Calculated properties

Crystal & System & Theory & Distance between the Ru and Cl atoms whose bond is broken in the reaction [Å] & MBO(Ru–Cl) for the bond broken during the reaction & Distance between the H and N atoms whose bond is broken in the reaction [Å] & MBO(H–N) for the bond broken during the reaction & Ru–N distance (bond formed in the reaction) [Å] & Mayer bond order of the new Ru–N bond made by the reaction \\
\hline
protonolysis intermediate (RuCl₂(CO)₃ + N₂H₄ → Ru(NH₂NH)Cl(CO)₃ + HCl, gas phase) & on the singlet surface, old H-N bond retained and new Ru-N bond formed, other reacting bonds absent & ωB97X-D3(BJ) & 3.89 & 0.00 & 1.05 & 0.83 & 2.07 & 1.10 \\